Computed values

near-interface oxygen vacancy in a-SiO2/a-InGaZnO4, structural model 2, 1.7 Å deep in a-SiO2, measured from interface 1 | r2SCAN meta-GGA (remark: one site in one model; one charge is only metastable; includes a wider rearrangement of the stack; the same calculation in HSE06 missed its lab check) | ε(0/-1) − E_VBM, a-InGaZnO4 2.99 eV